Simulation summary

rock-salt barium sulfide (space group Fm-3m, cubic), -2% strain applied along the [001] axis by GGA-PBEsol → energy difference ΔE with respect to the unstrained lattice 4.479 meV per atom, uniaxial stress σ (positive in tension) -2.269 GPa
Sn₄N₄Cl₃Br, two-dimensional (2D) nanosheet by GGA-PBE (remark: doubtful) → IP 6.50 eV
Ge2BiSc3Te8 (space group Pm) by PET-OMAD-S (machine-learned potential) → Hill-averaged shear modulus GH 8.85 GPa, Young's modulus (Voigt–Reuss–Hill average) 21.80 GPa, polycrystalline Poisson's ratio ν (Hill average) 0.231, longitudinal sound velocity vl (polycrystalline) 2.090 km s⁻¹, transverse wave speed cT in a polycrystalline solid 1.235 km s⁻¹, θD from the mean sound velocity 129.9 K
IrCo₂ (space group P3m1, trigonal), (0001) in-plane biaxial strain of -3%, no out-of-plane cell relaxation by GGA-PBE → average DOS within approximately ±0.4 eV of the Fermi level 1.116 states/eV per atom, largest on-site spin moment 1.655 μB, energy difference ΔE with respect to the unstrained lattice 48.60 meV per atom, average in-plane stress (tensile positive) -22.62 GPa
TiTa2NbN4 (space group R3m), at 2 GPa by r²SCAN → average DOS within approximately ±0.2 eV of the Fermi level 0.414 states/eV per atom
Ge₈SSe₄Te₃ (space group Pm, monoclinic), +4.5% strain applied along the [010] axis by rev-vdW-DF2 → a 8.305 Å, cell length b 4.209 Å, c 11.60 Å, density 5.372 g/cm^3, mean NN distance 2.610 Å, shortest Ge nearest-neighbour distance 2.402 Å
CdSnO₂ (space group P2₁/m, monoclinic), external pressure of 6 GPa by PBE+D3(BJ) → volume 15.8 Å^3/atom
TiTa₃O₈ (space group P2/m, monoclinic) by GGA-PBE → average DOS within approximately ±0.4 eV of the Fermi level 0.441 states/eV per atom, electron spin polarization in an energy window around EF 18.44 %, largest on-site spin moment 0.477 μB
Ag₂Nb₂O₃Se₃ (space group R3, rhombohedral) by GGA-PBEsol → theoretical band gap 0.00 eV
PdPb2 (space group I4/mcm), -1% biaxial strain in the (001) plane by r²SCAN → average DOS within approximately ±0.2 eV of the Fermi level 0.485 states/eV per atom, energy difference ΔE with respect to the unstrained lattice 1.784 meV per atom, average in-plane stress (tensile positive) -1.137 GPa
Pt2STe, sheet, +0.5% uniaxial strain along a shortest lattice vector by DFT-LDA (remark: doubtful) → work function Φ 4.81 eV
SrTi2ZrO6 (space group P4/mmm), at 12 GPa by r²SCAN → theoretical band gap 0.00 eV